DFT results

Compound  System  Method  Remark  Result
gaseous MoO2Br2  at 10 Pa with 100 Pa N2 as the bath gas  unimolecular rate theory on PBE0-D3(BJ)  the same calculation in ωB97M-V missed its lab check on main-group rates  log10 of an upper bound on the total one-step unimolecular decomposition rate in s⁻¹ at 100 °C -32.3; log10 of an upper bound on the total one-step unimolecular decomposition rate in s⁻¹ at 200 °C -22.4; log10 of an upper bound on the total one-step unimolecular decomposition rate in s⁻¹ at 300 °C -16.1; log10 of an upper bound on the total one-step unimolecular decomposition rate in s⁻¹ at 400 °C -11.7
gaseous Ru(CH2CHCH2)2(cod)  10 Pa in 100 Pa of N2, cod: 1,5-cyclooctadiene  unimolecular rate theory on PBE0-D3(BJ)  the same calculation in ωB97M-V missed its lab check on main-group rates; faster routes may be missing  log10 of an upper bound on the total one-step unimolecular decomposition rate in s⁻¹ at 100 °C -10.0; log10 of an upper bound on the total one-step unimolecular decomposition rate in s⁻¹ at 200 °C -3.3; log10 of an upper bound on the total one-step unimolecular decomposition rate in s⁻¹ at 300 °C 1.1; log10 of an upper bound on the total one-step unimolecular decomposition rate in s⁻¹ at 400 °C 4.2; conservative (lower-bound) decomposition temperature, total one-step unimolecular rate of 0.01 s⁻¹ 225 °C
gaseous SiCl2F2  10 Pa in 100 Pa of N2  unimolecular rate theory on r2SCAN-D4//PBE0-D3(BJ)  the same calculation in ωB97M-V missed its lab check on main-group rates  log10 of an upper bound on the total one-step unimolecular decomposition rate in s⁻¹ at 100 °C -48.4; log10 of an upper bound on the total one-step unimolecular decomposition rate in s⁻¹ at 200 °C -34.8; log10 of an upper bound on the total one-step unimolecular decomposition rate in s⁻¹ at 300 °C -26.1; log10 of an upper bound on the total one-step unimolecular decomposition rate in s⁻¹ at 400 °C -20.1
gaseous RhF3  at 10 Pa with 100 Pa N2 as the bath gas  unimolecular rate theory on ωB97M-V//PBE0-D3(BJ)  this method missed its lab check on main-group rates; unsure, as CCSD(T) disagrees  log10 of an upper bound on the total one-step unimolecular decomposition rate in s⁻¹ at 100 °C -19.6; log10 of an upper bound on the total one-step unimolecular decomposition rate in s⁻¹ at 200 °C -13.1; log10 of an upper bound on the total one-step unimolecular decomposition rate in s⁻¹ at 300 °C -8.8; log10 of an upper bound on the total one-step unimolecular decomposition rate in s⁻¹ at 400 °C -5.9; conservative (lower-bound) decomposition temperature, total one-step unimolecular rate of 0.01 s⁻¹ 615 °C
gaseous CF3C(O)CCOH  at 10 Pa with 100 Pa N2 as the bath gas  unimolecular rate theory on ωB97M-V//PBE0-D3(BJ)  this method missed its lab check on main-group rates; faster routes may be missing  log10 of an upper bound on the total one-step unimolecular decomposition rate in s⁻¹ at 100 °C -23.6; log10 of an upper bound on the total one-step unimolecular decomposition rate in s⁻¹ at 200 °C -14.6; log10 of an upper bound on the total one-step unimolecular decomposition rate in s⁻¹ at 300 °C -8.7; log10 of an upper bound on the total one-step unimolecular decomposition rate in s⁻¹ at 400 °C -4.6; conservative (lower-bound) decomposition temperature, total one-step unimolecular rate of 0.01 s⁻¹ 485 °C
gaseous SiO  10 Pa in 100 Pa of N2  unimolecular rate theory on CCSD(T)//PBE0-D3(BJ)  the same calculation in ωB97M-V missed its lab check on main-group rates  log10 of an upper bound on the total one-step unimolecular decomposition rate in s⁻¹ at 100 °C -101.6; log10 of an upper bound on the total one-step unimolecular decomposition rate in s⁻¹ at 200 °C -78.7; log10 of an upper bound on the total one-step unimolecular decomposition rate in s⁻¹ at 300 °C -63.8; log10 of an upper bound on the total one-step unimolecular decomposition rate in s⁻¹ at 400 °C -53.3
gaseous CH3C(O)CHO  at 10 Pa with 100 Pa N2 as the bath gas  unimolecular rate theory on r2SCAN-D4//PBE0-D3(BJ)  the same calculation in ωB97M-V missed its lab check on main-group rates; faster routes may be missing  log10 of an upper bound on the total one-step unimolecular decomposition rate in s⁻¹ at 100 °C -20.7; log10 of an upper bound on the total one-step unimolecular decomposition rate in s⁻¹ at 200 °C -12.7; log10 of an upper bound on the total one-step unimolecular decomposition rate in s⁻¹ at 300 °C -7.7; log10 of an upper bound on the total one-step unimolecular decomposition rate in s⁻¹ at 400 °C -4.3; conservative (lower-bound) decomposition temperature, total one-step unimolecular rate of 0.01 s⁻¹ 495 °C
gaseous SiCl3N(CH3)2  at 10 Pa with 100 Pa N2 as the bath gas  unimolecular rate theory on ωB97M(2)//PBE0-D3(BJ)  the same calculation in ωB97M-V missed its lab check on main-group rates  log10 of an upper bound on the total one-step unimolecular decomposition rate in s⁻¹ at 100 °C -32.3; log10 of an upper bound on the total one-step unimolecular decomposition rate in s⁻¹ at 200 °C -21.5; log10 of an upper bound on the total one-step unimolecular decomposition rate in s⁻¹ at 300 °C -14.4; log10 of an upper bound on the total one-step unimolecular decomposition rate in s⁻¹ at 400 °C -9.3; conservative (lower-bound) decomposition temperature, total one-step unimolecular rate of 0.01 s⁻¹ 630 °C